First-principles data

Q: What does SevenNet-l3i5 (machine-learned potential) give for TiNb<sub>2</sub> in Cmcm, No. 63?
A: The volume per atom is 18 Å³ per atom.

Q: What does PET-MAD-S 1.6 (machine-learned potential) give for Na2MgHgF6 in R3 (R3 order with 50% unlike pairs)?
A: The volume per atom is 13 Å³ per atom.